First-principles data

We ran PBEsol ΔSCF on r²SCAN+rVV10 geometries on a surface Hf atom (bonded to 6 O, and to Cl of the adsorbate; 1.3 Å below the adsorbate-free surface's top heavy atom) beside reacted GeCl4 (split into Cl3Ge (on O) and Cl (on Hf)) on amorphous HfO2 with 6.7 OH per nm² (coverage 0.84 per nm²) (remark: its lab check passed, but had no case like this; one small patch, and a learned potential made the glass; its calibration, in a metal, may not carry over; other products may be lower; less sure for a transition metal in a compound) and found that its core-level Hf 4f7/2 binding energy (from the vacuum level of the adsorbate-free surface, calibrated to one measured line) is 20.99 eV.